Formula & Symmetry & Case & Method & Remark & Result \\
\hline
tetragonal CaBi$_{2}$F$_{8}$(101) slab & I4/mmm & 10.0 Å thick film & MS0 & - & conduction band minimum below the vacuum level 3.3 eV \\
Ti4NbMo3C4 & R3m & - & GGA-PBEsol & - & density of states within about 0.4 eV of the Fermi energy 0.806 states/eV per atom \\
monoclinic ordered LiSrAs$_{0.75}$P$_{0.25}$ & Pm & - & GGA-PBEsol & doubtful & static relative permittivity 19 \\
orthorhombic Nb$_{2}$Sn$_{3}$(110) slab & Cmce & 11.2 Å thick film & HSE03 & - & calculated VBM–CBM gap 0.0 eV \\